DFT results

When Sb substituting for Sn (site 3 of 4) in La3Ru2Sn7 (P2/m) (1 in 14) is calculated with HSE06 hybrid DFT, the density of states within about 0.4 eV of the Fermi level is 0.475 states/eV per atom.

When Sb incorporated on the Se sublattice (site 3 of 4) in TiMo$_{3}$Se$_{8}$ (Pmm2) (on 1 of 16 sublattice sites) is calculated with HSE12, the density of states within about 0.4 eV of the Fermi level is 0.304 states/eV per atom.

When a neutral Si vacancy in Ti3FeAl3Si2 (P31m) (27-atom cell) is calculated with AM05, the density of states within about 0.4 eV of the Fermi level is 0.803 states/eV per atom.

We ran r2SCAN meta-GGA on Mn incorporated on the Co sublattice in γ′-TaCo$_{3}$ (on 1 of 24 sublattice sites) and found that its density of states within about 0.4 eV of the Fermi level is 0.677 states/eV per atom, its spin polarisation near the Fermi level is -83.21 %, its net spin moment of the cell is 16.56 μB and its largest spin moment on one atom is 3.030 μB.

We ran r2SCAN+SOC on Si substituting for Bi (site 2 of 3) in La2RhBi4 (P-4m2) (1 in 16) and found that its density of states within about 0.4 eV of the Fermi level is 0.669 states/eV per atom.

We ran r2SCAN-L on PtAg$_{3}$HgCu$_{3}$ (Pmmm) and found that its density of states within about 0.4 eV of the Fermi level is 0.273 states/eV per atom.

We ran r2SCAN+SOC on a neutral In-on-Sr antisite defect in Sr$_{2}$Mg$_{5}$In$_{3}$ (P$\bar{4}$m2) (calculated in a cell of 30 atoms) and found that its density of states within about 0.4 eV of the Fermi level is 0.434 states/eV per atom.

When a neutral Ga vacancy in PtGaGe (F$\bar{4}$3m) (calculated in a cell of 24 atoms) is calculated with r2SCAN+D3(BJ)-ATM+SOC (remark: doubtful), the density of states within about 0.4 eV of the Fermi level is 0.390 states/eV per atom.

We ran HSE06 hybrid DFT on SrPt2Si (P6222) and found that its density of states within about 0.4 eV of the Fermi level is 0.301 states/eV per atom.

We ran DFT (PBEsol) on NbV$_{5}$Mo$_{2}$ (I4/mmm) and found that its density of states within about 0.4 eV of the Fermi level is 1.299 states/eV per atom.

When Ti incorporated on the Zr sublattice (site 1 of 2) in HfZrMoN$_{3}$ (P$\bar{6}$m2) (on 1 of 8 sublattice sites) is calculated with r2SCAN meta-GGA, the density of states within about 0.4 eV of the Fermi level is 0.517 states/eV per atom.

When a neutral In vacancy in Mg$_{9}$In$_{2}$Sn (P4/mmm) (calculated in a cell of 24 atoms) is calculated with GAM, the density of states within about 0.4 eV of the Fermi level is 0.425 states/eV per atom.

When O incorporated on the C sublattice (site 1 of 2) in Ti$_{5}$C$_{3}$P$_{2}$ (R$\bar{3}$m) (on 1 of 12 sublattice sites) is calculated with r2SCAN+D3(BJ)-ATM, the density of states within about 0.4 eV of the Fermi level is 0.373 states/eV per atom.

When CaBi (P4/mmm) is calculated with DFT (PBEsol), the density of states within about 0.4 eV of the Fermi level is 0.388 states/eV per atom.

We ran DFT (PBEsol) on La$_{8}$N$_{2}$P$_{4}$BiSb (Amm2) and found that its density of states within about 0.4 eV of the Fermi level is 0.222 states/eV per atom and its energy of mixing from La4NP2Bi and La4NP2Sb in the Cmcm structure is 0.305 meV/atom.

We ran HSE06 hybrid DFT on Pd6AlIn (Fm-3m) and found that its density of states within about 0.4 eV of the Fermi level is 0.549 states/eV per atom, its shear modulus (Hill average) is 33.07 GPa, its Young's modulus (Hill average) is 92.88 GPa, its elastic constant C11 is 172.4 GPa, its elastic constant C12 is 156.7 GPa and its elastic constant C44 is 76.57 GPa.